| crystal | space group | theory | formation energy [eV per atom] |
|---|---|---|---|
| tetragonal Pd4 Si4 Sr1 | I4/m | DFT (PBEsol) | -0.71 |